Calculations on the Pd2GdSi (100) surface (Pnma, orthorhombic) (7.3 Å film) with HISS (remark: doubtful: it includes the strain energy of another functional's geometry) yield a surface energy σ of 1.67 J/m2. With HSE06 hybrid DFT, we obtain for W2Mo4Si3 (C2, monoclinic) (remark: doubtful: it includes the strain energy of another functional's geometry) a formation energy per atom of 0.41 eV/atom. With r²SCAN-L, we obtain for a Ni-on-Pt substitution (NiPt) in PtCoGe4 (R-3m, rhombohedral) (1 in 4) a D(E) averaged from about 0.4 eV below to about 0.4 eV above EF of 0.335 states/eV per atom. Calculations on Pt2PdSrO6 (Cmmm, orthorhombic) with r2SCAN meta-GGA yield a calculated largest eigenvalue gap in the neighborhood of the Fermi level of 0.312 eV and a calculated energy gap between occupied and unoccupied states of 0.312 eV. Calculations on Mg2SiO4 (Fd-3m, cubic) with revTPSS yield an electron effective mass of 0.37 m0. Calculations on Ta2W3CrN6 (C2/m) with r2SCAN meta-GGA yield a D(E) averaged from about 0.4 eV below to about 0.4 eV above EF of 0.386 states/eV per atom. With PET-OMat-S (machine-learned potential), we obtain for Al3GaAs2Sb2 (Cm, monoclinic) a compression modulus of 56 GPa. Calculations on the CoRh5 (10-10) surface (P-3m1, trigonal) (4.6 Å film) with r2SCAN meta-GGA yield a vacuum work function of 4.81 eV. Calculations on SiC (P4_2/mnm, tetragonal) with r2SCAN meta-GGA yield an electron effective mass of 0.36 m0. In experiments on SiC (α, wurtzite, P63mc), the electron mass is 0.6 m_e. Calculations on InSrBa2 (I-4, tetragonal) with HSE06 hybrid DFT yield a D(E) averaged from about 0.4 eV below to about 0.4 eV above EF of 0.974 states/eV per atom. Calculations on a Sr-on-La substitution (SrLa) (site 3 of 4) in LaP2 (Cc, monoclinic) (1 in 8) with DFT-LDA (remark: doubtful: it includes the strain energy of another functional's geometry) yield an energy of substitution of 1.57 eV. With DFT (PBEsol), we obtain for Ru substituting for Si in ZrNi2Si2 (I4/mmm) (1 in 10) an energy of substitution of 2.87 eV. Calculations on AlGaCa6 (I4/mmm, tetragonal) with DFT (PBEsol) (remark: without LO-TO splitting) yield a highest Γ-point phonon frequency of 226 cm^-1. Calculations on a sheet of Nb4GeSe8 (C2/m) (2 layers) with vdW-DF2 yield a vacuum work function of 5.67 eV. With r2SCAN meta-GGA, we obtain for Ta substituting for Zr in C15 ZrCo2 (Fd-3m) (1 in 8) a D(E) averaged from about 0.4 eV below to about 0.4 eV above EF of 1.218 states/eV per atom. With DFT (PBEsol), we obtain for ZnCaSe2 (Cmmm, orthorhombic) an electron effective mass of 0.21 m0. Calculations on Ag12Pt3Ga (Im-3m, cubic) with r2SCAN meta-GGA yield a mass density of 12.11 g/cm³, a ⟨dNN⟩ of 2.869 Å, a length of lattice vector a of 8.116 Å, an average distance from Pt to its 12 nearest neighbors of 2.870 Å and an average distance from Ga to its 12 nearest neighbors of 2.869 Å. Calculations on the In5As3Sb2 (001) surface (C2/m, monoclinic) (13.1 Å film) with r2SCAN meta-GGA yield a vacuum work function of 4.46 eV. With DFT (PBEsol), we obtain for the ZnPt2Rh (100) surface (I4/mmm, tetragonal) (3.8 Å film) a D(E) averaged from about 0.2 eV below to about 0.2 eV above EF of 1.200 states/eV per atom and a largest on-site spin moment of 0.000 Bohr magnetons. With HSE06 hybrid DFT, we obtain for a neutral missing P atom (VP) (site 1 of 2) in Y4P3Se (I4/mmm, tetragonal) (32-atom cell, from the pure elements) (remark: doubtful: it includes the strain energy of another functional's geometry) a ΔEf of 4.12 eV. With r2SCAN meta-GGA, we obtain for AlNb2Ta (P4/mmm, tetragonal) a D(E) averaged from about 0.4 eV below to about 0.4 eV above EF of 0.655 states/eV per atom. Calculations on a Te-on-S substitution (TeS) in Sc4PSe2S (P2/m, monoclinic) (1 in 4) with r²SCAN+SOC (remark: doubtful: it includes the strain energy of another functional's geometry) yield an energy of substitution of 2.24 eV. With r2SCAN meta-GGA, we obtain for the (100) surface of Ti2PtNi2 (P4/mbm) (10.1 Å film) a surface energy σ of 2.45 J/m2. Calculations on a Sr-on-Ba substitution (SrBa) (4-fold site) in YBa3Sb3 (C2/c, monoclinic) (1 in 12) with r2SCAN meta-GGA yield a length of lattice vector a of 10.68 Å, a b-axis length of 13.70 Å, a lattice parameter c of 8.623 Å, an average distance from the dopant site to its 4 nearest neighbors of 3.432 Å and a volume change per atom of -0.782 %.